Calculated properties

Task: estimate the r2SCAN+rVV10 result for ordered Ge$_{0.875}$Si$_{0.125}$Te (Fm-3m).
Answer: bulk modulus 56 GPa

Q: What does r²SCAN give for Al$_4$Mn (I4/m)?
A: The bulk modulus is 90 GPa.